Calculated properties

| formula | symmetry | theory | Fermi velocity averaged over the Fermi surface [10⁵ m/s] |
|---|---|---|---|
| Co2OS | P-6m2 | PW91 | 1.923 |